Simulation summary

DFT (r2SCAN) run on MnFeGe in P-3m1, (0001) surface finished: surface formation energy = 1.18 J m⁻²